DFT results

orthorhombic aluminum oxychloride [Pmmn], N-on-O substitution (N_O), 1 of 8 replaced by PBE+D3(BJ) -> calculated maximum gap around the Fermi energy 4.673 eV, calculated ε(lowest unoccupied) − ε(highest occupied) 0.784 eV
TaMoS4 [P-6m2], neutral Mo vacancy, under +1% of biaxial strain in the (0001) plane, 24-atom cell, from the pure elements by MACE-MPA-0 (machine-learned potential) (remark: doubtful: it includes the strain energy of another functional's geometry) -> formation energy 5.2 eV